Relaxed structures from a DFT study of SiH(NMe2)3 adsorbed on a free monolayer of WSe2

They can include metastable forms and reference structures, such as a clean host or a free molecule. Learned potentials proposed many of the starting structures, and made any amorphous part.

A slab (C6H19N3Se32SiW16), relaxed in r2SCAN+rVV10 with the first atom held:
77
Lattice="13.1999 0 0 -6.5999 11.4314 0 0 0 24" pbc="T T F"
Se 1.65 0.953 5
Se 4.953 0.951 4.998
Se 8.252 0.952 5
Se 11.555 0.955 5.003
Se 0 3.808 5
Se 3.3 3.81 4.995
Se 6.601 3.809 4.998
Se 9.901 3.81 4.999
Se -1.649 6.669 5
Se 1.65 6.671 4.998
Se 4.95 6.669 4.998
Se 8.252 6.669 5
Se -3.298 9.525 5.001
Se 0.002 9.526 5.001
Se 3.301 9.527 5
Se 6.601 9.526 5
W 0.004 1.907 6.673
W 3.303 1.903 6.66
W 6.601 1.905 6.664
W 9.901 1.906 6.664
W -1.649 4.763 6.663
W 1.65 4.765 6.66
W 4.95 4.763 6.661
W 8.249 4.763 6.663
W -3.299 7.621 6.666
W 0.001 7.621 6.665
W 3.301 7.621 6.664
W 6.601 7.62 6.664
W -4.948 10.479 6.664
W -1.648 10.479 6.665
W 1.652 10.479 6.666
W 4.952 10.478 6.664
Se 1.66 0.95 8.331
Se 4.951 0.953 8.329
Se 8.252 0.954 8.33
Se 11.549 0.951 8.33
Se 0.003 3.819 8.331
Se 3.298 3.808 8.319
Se 6.599 3.811 8.328
Se 9.899 3.812 8.327
Se -1.649 6.667 8.33
Se 1.651 6.668 8.329
Se 4.95 6.666 8.328
Se 8.25 6.668 8.329
Se -3.299 9.527 8.331
Se 0.001 9.526 8.33
Se 3.302 9.526 8.33
Se 6.602 9.524 8.328
H 0 1.9 10.532
H 3.998 2.857 11.034
H 2.783 4.933 10.998
H 11.18 2.844 11.063
H 6.443 11.12 11.102
H 1.175 5.029 11.735
H 3.286 1.429 11.803
Si 0.598 2.272 11.837
H -2.222 4.445 11.789
C 2.166 4.588 11.838
C 3.384 2.511 11.876
N 2.079 3.142 11.86
H -5.475 10.183 11.882
C -1.934 3.404 11.995
C -6.248 10.945 12.051
N 0.931 0.744 12.544
N -0.582 3.326 12.504
H 10.534 2.993 12.705
H 3.935 2.749 12.798
H 2.626 4.978 12.758
H 6.22 10.523 12.755
H -0.638 5.081 13.675
C 1.588 0.593 13.824
C -0.407 4.011 13.766
H -4.185 11.303 13.765
H 0.626 3.921 14.108
H 2.002 1.547 14.155
H -1.06 3.598 14.548
H 0.895 0.236 14.598

A slab (C6H19N3Se32SiW16), relaxed in r2SCAN+rVV10 with the first atom held:
77
Lattice="13.1999 0 0 -6.5999 11.4314 0 0 0 24" pbc="T T F"
Se 1.65 0.953 5
Se 4.953 0.949 5.001
Se 8.25 0.948 5.001
Se 11.552 0.951 5.001
Se 0.001 3.802 5.008
Se 3.301 3.808 5.003
Se 6.602 3.807 5.003
Se 9.902 3.808 5.003
Se -1.647 6.662 5.005
Se 1.65 6.662 5.005
Se 4.95 6.664 5.001
Se 8.253 6.664 5.001
Se -3.295 9.52 4.998
Se 0.002 9.52 5.003
Se 3.298 9.52 4.998
Se 6.601 9.523 4.994
W 0.001 1.897 6.674
W 3.303 1.902 6.664
W 6.601 1.901 6.667
W 9.9 1.901 6.664
W -1.649 4.758 6.67
W 1.652 4.758 6.67
W 4.953 4.761 6.667
W 8.251 4.76 6.668
W -3.298 7.617 6.666
W 0.001 7.616 6.669
W 3.301 7.616 6.667
W 6.601 7.618 6.662
W -4.946 10.475 6.658
W -1.648 10.474 6.665
W 1.651 10.474 6.666
W 4.949 10.474 6.659
Se 1.661 0.941 8.329
Se 4.95 0.948 8.332
Se 8.252 0.948 8.332
Se 11.543 0.94 8.329
Se 0.001 3.804 8.337
Se 3.305 3.806 8.331
Se 6.601 3.807 8.332
Se 9.899 3.805 8.332
Se -1.649 6.664 8.334
Se 1.652 6.663 8.334
Se 4.954 6.668 8.331
Se 8.249 6.668 8.331
Se -3.299 9.523 8.329
Se 0.001 9.523 8.332
Se 3.302 9.523 8.33
Se 6.601 9.528 8.319
H -0.02 1.707 10.551
H 1.824 2.947 11.04
H 5.429 9.165 11.009
H 7.818 9.164 10.961
H 11.348 2.912 11.157
H 3.328 2.281 11.693
H -4.474 10.508 11.674
Si 0.033 0.969 11.837
C -5.353 9.876 11.796
H 4.554 10.494 11.791
N 6.642 10.681 11.832
H 9.914 2.239 11.947
C 2.298 2.571 11.948
C 5.443 9.868 11.855
C 10.958 2.543 12.108
N 1.554 1.447 12.473
N 11.756 1.433 12.58
H 2.355 3.4 12.668
H -5.234 9.288 12.718
H 10.952 3.38 12.821
H 5.381 9.267 12.774
H 3.135 0.575 13.566
C 2.103 0.927 13.706
H 10.28 0.544 13.799
C 11.314 0.913 13.855
H 1.509 0.084 14.063
H 11.947 0.082 14.169
H 2.121 1.69 14.497
H 11.346 1.681 14.641

A slab (C6H19N3Se32SiW16), relaxed in r2SCAN+rVV10 with the first atom held:
77
Lattice="13.1999 0 0 -6.5999 11.4314 0 0 0 24" pbc="T T F"
Se 1.65 0.953 5
Se 4.95 0.953 5.002
Se 8.25 0.952 5.002
Se 11.551 0.953 4.999
Se 0 3.809 4.996
Se 3.301 3.809 5
Se 6.598 3.811 5.002
Se 9.896 3.809 4.998
Se -1.65 6.671 4.995
Se 1.65 6.67 4.999
Se 4.948 6.667 5.002
Se 8.248 6.667 4.999
Se -3.3 9.527 4.999
Se -0.001 9.528 5.002
Se 3.298 9.526 5
Se 6.599 9.525 4.998
W 0 1.904 6.665
W 3.299 1.905 6.665
W 6.601 1.906 6.666
W 9.901 1.905 6.665
W -1.653 4.765 6.657
W 1.65 4.764 6.661
W 4.948 4.762 6.668
W 8.249 4.763 6.665
W -3.301 7.62 6.662
W -0.001 7.621 6.664
W 3.299 7.621 6.666
W 6.599 7.62 6.664
W -4.951 10.478 6.663
W -1.651 10.479 6.666
W 1.65 10.479 6.667
W 4.948 10.479 6.662
Se 1.65 0.95 8.33
Se 4.951 0.954 8.33
Se 8.252 0.953 8.331
Se 11.551 0.95 8.33
Se -0.004 3.817 8.316
Se 3.295 3.809 8.334
Se 6.6 3.811 8.331
Se 9.902 3.811 8.328
Se -1.652 6.667 8.326
Se 1.648 6.667 8.33
Se 4.949 6.668 8.331
Se 8.249 6.669 8.329
Se -3.301 9.524 8.327
Se -0.001 9.526 8.33
Se 3.301 9.527 8.331
Se 6.596 9.526 8.326
H 0.034 2.184 10.635
H -3.25 11.43 10.873
H -5.097 9.928 10.982
H 0.663 4.374 11.168
H 11.027 2.118 11.319
C 3.024 0.481 11.806
H 3.312 1.531 11.762
Si 0.514 1.683 11.949
H 2.219 4.826 11.88
C -5.436 10.399 11.916
N 1.593 0.349 11.986
H 6.678 10.331 11.955
C 1.243 4.366 12.092
H 10.267 0.756 12.156
C 10.959 1.601 12.278
H 3.576 0.001 12.627
N 1.402 3.012 12.578
N 12.266 1.143 12.698
H -5.019 9.81 12.744
H 0.728 5.008 12.822
H 10.511 2.292 13.006
H 3.159 3.348 13.695
C 2.146 2.94 13.817
C 12.246 0.471 13.98
H 5.004 11.012 13.95
H 2.24 1.904 14.144
H 0.051 0.15 14.257
H 1.657 3.51 14.62
H 11.864 1.125 14.778
